{"compound": "TlBr2I", "space_group": "C2/m", "system": "Se dopant on a Br site, 1 of 16 replaced", "method": "rVV10", "net spin magnetisation per cell [Bohr magnetons]": 1, "largest local magnetic moment (spin contribution) [Bohr magnetons]": 0.380}
{"compound": "magnesium oxide", "system": "vanadium dopant on a Mg site, 1 of 27 replaced", "method": "mBEEF", "net spin magnetisation per cell [Bohr magnetons]": 3, "largest local magnetic moment (spin contribution) [Bohr magnetons]": 2.666}
{"compound": "Mn2FePt3Ni6", "space_group": "P4/mmm", "system": "Ge dopant on a Ni site (next to 4 Mn, 4 Ni and 4 Pt), 1 of 24 replaced", "method": "DFT (PBEsol)", "remark": "doubtful", "net spin magnetisation per cell [Bohr magnetons]": 56.19}
{"compound": "Rb2LaBiS4", "space_group": "P2/m", "system": "Ti dopant on a La site, 1 of 4 replaced", "method": "r2SCAN meta-GGA", "net spin magnetisation per cell [Bohr magnetons]": 1, "largest local magnetic moment (spin contribution) [Bohr magnetons]": 0.891}
{"compound": "ordered In0.875Al0.125P0.125As0.875", "space_group": "Pmm2", "system": "neutral antisite In on the As sublattice (site 7 of 7), calculated in a cell of 32 atoms", "method": "r2SCAN0", "remark": "doubtful: a missing or small moment may come from starting with too little spin, or none", "net spin magnetisation per cell [Bohr magnetons]": 0.000, "largest local magnetic moment (spin contribution) [Bohr magnetons]": 0.000}
{"compound": "TlSe-type InGaTe2", "space_group": "I4/mcm", "system": "Co substituting for Ga, 1 in 8", "method": "vdW-DF2", "remark": "doubtful: the moment doesn't fit the electron count, so bands are partly filled on this k-mesh", "net spin magnetisation per cell [Bohr magnetons]": 2.888, "largest local magnetic moment (spin contribution) [Bohr magnetons]": 1.993}
{"compound": "γ-yttrium disilicate", "system": "Cd dopant on an Y site, 1 of 8 replaced", "method": "MGGAC", "net spin magnetisation per cell [Bohr magnetons]": 1.009, "largest local magnetic moment (spin contribution) [Bohr magnetons]": 0.179}
{"compound": "ZrSe3", "space_group": "P21/m", "system": "Cr substituting for Se (site 1 of 3), 1 in 24", "method": "r2SCAN+rVV10", "remark": "doubtful: the moment doesn't fit the electron count, so bands are partly filled on this k-mesh", "net spin magnetisation per cell [Bohr magnetons]": 4.493, "largest local magnetic moment (spin contribution) [Bohr magnetons]": 3.663}
{"compound": "CaBi2ZrO6", "space_group": "R3", "system": "Sn dopant on a Bi site (site 2 of 2), 1 of 8 replaced", "method": "r2SCAN+D3(BJ)", "net spin magnetisation per cell [Bohr magnetons]": 1, "largest local magnetic moment (spin contribution) [Bohr magnetons]": 0.199}
{"compound": "CuC4N2H4Cl2", "system": "Hg dopant on a Cu site in a sheet, 1 of 4 replaced", "method": "r2SCAN+D3(BJ)-ATM", "net spin magnetisation per cell [Bohr magnetons]": 3, "largest local magnetic moment (spin contribution) [Bohr magnetons]": 0.621}
{"compound": "FrAsH", "space_group": "C2/m", "system": "neutral H-site vacancy, calculated in a cell of 36 atoms", "method": "DFT (PBEsol)", "remark": "doubtful: the moment doesn't fit the electron count, so bands are partly filled on this k-mesh", "net spin magnetisation per cell [Bohr magnetons]": 0.750, "largest local magnetic moment (spin contribution) [Bohr magnetons]": 0.160}
{"compound": "MnIr2Co", "space_group": "P4/mmm", "system": "neutral N interstitial defect, calculated in a cell of 32 atoms", "method": "HSE06 hybrid DFT", "net spin magnetisation per cell [Bohr magnetons]": 43.64, "largest local magnetic moment (spin contribution) [Bohr magnetons]": 3.840}
{"compound": "Ba5Ta4O15", "space_group": "P-3m1", "system": "As dopant on an O site (site 3 of 3), 1 of 15 replaced", "method": "HSE06 hybrid DFT", "remark": "doubtful", "net spin magnetisation per cell [Bohr magnetons]": 0.000, "largest local magnetic moment (spin contribution) [Bohr magnetons]": 0.000}
{"compound": "ordered Cd4.5Zn6.5AlO12", "space_group": "P31m", "system": "middle dopant pair", "method": "HSE06 hybrid DFT", "remark": "doubtful", "net spin magnetisation per cell [Bohr magnetons]": 0.500, "largest local magnetic moment (spin contribution) [Bohr magnetons]": 0.032}
{"compound": "geikielite (magnesium titanate)", "system": "As dopant on a Ti site, 1 of 8 replaced", "method": "r2SCAN meta-GGA", "net spin magnetisation per cell [Bohr magnetons]": 1, "largest local magnetic moment (spin contribution) [Bohr magnetons]": 0.262}
{"compound": "RbTbZnTe3", "space_group": "Cmcm", "system": "neutral Zn-site vacancy, calculated in a cell of 36 atoms", "method": "DFT (PBEsol)", "remark": "not the ground state; doubtful", "net spin magnetisation per cell [Bohr magnetons]": 36.51, "largest local magnetic moment (spin contribution) [Bohr magnetons]": 5.891}
{"compound": "scheelite-type LuVO4", "space_group": "I41/a", "system": "Dy substituting for Lu, 1 in 4", "method": "HLE17", "net spin magnetisation per cell [Bohr magnetons]": 5, "largest local magnetic moment (spin contribution) [Bohr magnetons]": 4.665}
{"compound": "Rb2CuBr3", "space_group": "Pnma", "system": "S substituting for Br (site 1 of 3), 1 in 24", "method": "DFT (PBEsol)", "net spin magnetisation per cell [Bohr magnetons]": 0.994, "largest local magnetic moment (spin contribution) [Bohr magnetons]": 0.256}
{"compound": "WMo3S4Te4", "space_group": "P-6m2", "system": "Bi substituting for S (next to 3 Mo), 1 in 16", "method": "DFT-LDA", "remark": "doubtful", "net spin magnetisation per cell [Bohr magnetons]": 0.145, "largest local magnetic moment (spin contribution) [Bohr magnetons]": 0.027}
{"compound": "ZnInF5", "space_group": "C2/c", "system": "Se dopant on a F site (site 1 of 3), 1 of 20 replaced", "method": "r2SCAN meta-GGA", "net spin magnetisation per cell [Bohr magnetons]": 1, "largest local magnetic moment (spin contribution) [Bohr magnetons]": 0.613}
{"compound": "Cd3Hg2S4Te", "space_group": "Imm2", "system": "neutral Te-on-Hg antisite (next to 4 S), 30-atom cell", "method": "DFT-LDA", "remark": "doubtful: the moment doesn't fit the electron count, so bands are partly filled on this k-mesh", "net spin magnetisation per cell [Bohr magnetons]": 1.684, "largest local magnetic moment (spin contribution) [Bohr magnetons]": 0.849}
{"compound": "AcZn2VN4", "space_group": "I-42m", "system": "neutral V-on-Ac antisite, 32-atom cell", "method": "r2SCAN+rVV10", "net spin magnetisation per cell [Bohr magnetons]": 2, "largest local magnetic moment (spin contribution) [Bohr magnetons]": 1.451}
{"compound": "Ga3B2As5", "space_group": "Imm2", "system": "neutral As-site vacancy (next to 1 B), calculated in a cell of 50 atoms", "method": "r2SCAN+rVV10", "net spin magnetisation per cell [Bohr magnetons]": 1, "largest local magnetic moment (spin contribution) [Bohr magnetons]": 0.194}
{"compound": "Ca2SnO4", "space_group": "Pbam", "system": "Cd substituting for Sn, 1 in 4", "method": "r2SCAN+D3(BJ)-ATM", "net spin magnetisation per cell [Bohr magnetons]": 2, "largest local magnetic moment (spin contribution) [Bohr magnetons]": 0.292}
{"compound": "ordered InP0.5As0.25Sb0.25", "space_group": "Pm", "system": "neutral P-site vacancy (site 4 of 4), calculated in a cell of 32 atoms", "method": "BEEF-vdW", "remark": "doubtful", "net spin magnetisation per cell [Bohr magnetons]": 0.480, "largest local magnetic moment (spin contribution) [Bohr magnetons]": 0.051}
{"compound": "Ti5Te4", "space_group": "I4/m", "system": "Mn substituting for Ti (12-fold site), 10% Mn", "method": "DFT (PBEsol)", "remark": "doubtful", "net spin magnetisation per cell [Bohr magnetons]": 1.889}
{"compound": "CaTi2O4-type magnesium aluminate", "system": "Ru dopant on an Al site, 1 of 12 replaced", "method": "SCAN+rVV10", "net spin magnetisation per cell [Bohr magnetons]": 0.999, "largest local magnetic moment (spin contribution) [Bohr magnetons]": 0.804}
{"compound": "CaIrO3-type magnesium metagermanate", "system": "vanadium dopant on a Ge site, 1 of 6 replaced", "method": "TASK", "net spin magnetisation per cell [Bohr magnetons]": 1, "largest local magnetic moment (spin contribution) [Bohr magnetons]": 1.089}
{"compound": "rutile germanium dioxide", "system": "Au dopant on a Ge site, 1 of 8 replaced", "method": "AM05", "remark": "doubtful", "net spin magnetisation per cell [Bohr magnetons]": 0.500, "largest local magnetic moment (spin contribution) [Bohr magnetons]": 0.210}
{"compound": "TiRuFeGe", "space_group": "F-43m", "system": "neutral Ge-site vacancy, calculated in a cell of 32 atoms", "method": "SOGGA", "remark": "doubtful: the moment doesn't fit the electron count, so bands are partly filled on this k-mesh", "net spin magnetisation per cell [Bohr magnetons]": 2.743, "largest local magnetic moment (spin contribution) [Bohr magnetons]": 0.543}
{"compound": "ordered Cd0.375Zn0.625S0.75Te0.25", "space_group": "P3m1", "system": "P dopant on a S site (site 2 of 6), 1 of 18 replaced", "method": "optPBE-vdW", "remark": "doubtful", "net spin magnetisation per cell [Bohr magnetons]": 0.213, "largest local magnetic moment (spin contribution) [Bohr magnetons]": 0.032}
{"compound": "Sr3Ti2SnO9", "space_group": "P-3m1", "system": "neutral antisite Ti on the Sr sublattice (site 1 of 2), calculated in a cell of 30 atoms", "method": "DFT-LDA", "remark": "doubtful: the moment doesn't fit the electron count, so bands are partly filled on this k-mesh", "net spin magnetisation per cell [Bohr magnetons]": 1.802, "largest local magnetic moment (spin contribution) [Bohr magnetons]": 1.361}